{"formula": "SrIn₅Ga", "sg": "P4/mmm", "xc": "r2SCAN", "colour parameter L*": 89, "CIE 1976 a* coordinate": 0.00, "CIE b*": 1, "chroma (C*ab)": 1}
{"formula": "Nb₂RhSi₂", "sg": "P4/mbm", "xc": "r2SCAN", "colour parameter L*": 78, "CIE 1976 a* coordinate": 1, "CIE b*": 4, "chroma (C*ab)": 4}
{"formula": "Ca₂LaCu₄Si₄", "sg": "Immm", "xc": "r2SCAN", "colour parameter L*": 72, "CIE 1976 a* coordinate": 5, "CIE b*": -2, "chroma (C*ab)": 6}
{"formula": "MgSc₂NbN₄", "sg": "P2/m", "xc": "r2SCAN", "colour parameter L*": 52, "CIE 1976 a* coordinate": -3, "CIE b*": -15, "chroma (C*ab)": 15}
{"formula": "LaPd₂Zn₂", "sg": "I4/mmm", "xc": "r2SCAN", "colour parameter L*": 76, "CIE 1976 a* coordinate": 3, "CIE b*": 1, "chroma (C*ab)": 3}
{"formula": "Pd6GeSb", "sg": "P4/mmm", "xc": "r2SCAN", "colour parameter L*": 85, "CIE 1976 a* coordinate": 0.00, "CIE b*": 2, "chroma (C*ab)": 2}
{"formula": "La₂Pd₁₅Au₂", "sg": "R-3m", "xc": "r2SCAN", "colour parameter L*": 79, "CIE 1976 a* coordinate": 0.00, "CIE b*": 1, "chroma (C*ab)": 1}
{"formula": "Sc2TiZn3", "sg": "P4/mmm", "xc": "r2SCAN", "colour parameter L*": 76, "CIE 1976 a* coordinate": 1, "CIE b*": 1, "chroma (C*ab)": 1}
{"formula": "Sr₅Sn₄", "sg": "C2/m", "xc": "r2SCAN", "colour parameter L*": 74, "CIE 1976 a* coordinate": 0.00, "CIE b*": -1, "chroma (C*ab)": 1}
{"formula": "ZrTiPd4", "sg": "Cmcm", "xc": "r2SCAN", "colour parameter L*": 76, "CIE 1976 a* coordinate": 1, "CIE b*": -2, "chroma (C*ab)": 3}
{"formula": "MgInAl", "sg": "C2/m", "xc": "r2SCAN", "colour parameter L*": 95, "CIE 1976 a* coordinate": 0.00, "CIE b*": 0.00, "chroma (C*ab)": 1}
{"formula": "RbP", "sg": "Pnma", "xc": "r2SCAN+rVV10", "colour parameter L*": 51, "CIE 1976 a* coordinate": 8, "CIE b*": 13, "chroma (C*ab)": 15}